Computed values

r²SCAN+rVV10 predicts that tetragonal Rb2NbI5Br (I4mm, no. 107) has a hole effective mass mh* in the (001) plane of 7.5 m_e.

r2SCAN predicts that tetragonal Sr2FeO3S (P4/nmm, no. 129) has an average QTAIM charge of Sr of 1.57 e, an average QTAIM charge of Fe of 1.77 e, an average QTAIM charge of O of -1.26 e and an average QTAIM charge of S of -1.14 e.

r2SCAN predicts that LaPd4Ga6 (P-6m2) has an ε′(633 nm) of -12 and an imaginary part of the dielectric function at 633 nm of 16.

r2SCAN gives monoclinic Hf2ZrBi (P21/m, no. 11) a Hf 5d electron count per atom (filled states) of 3.1, a hafnium 5d band centre (filled states only, Fermi level at zero) of -1.79 eV, a Zr 4d electron count per atom (filled states) of 3.1, a zirconium 4d band centre (filled states only, Fermi level at zero) of -1.87 eV, a Bi 6s electron count per atom (filled states) of 1.6 and a bismuth 6s band centre (filled states only, Fermi level at zero) of -11.97 eV.